Crystal, Case, Functional, Remark, Segregation energy from substitutional solution in bulk copper (negative when the solute is bound) [eV]
Ga at the fcc Cu Σ17(410)[001] symmetric tilt grain boundary, "most compressed Cu substitutional site, solute coverage 1/0.79 nm⁻²", r2SCAN, this method missed its lab check, -0.02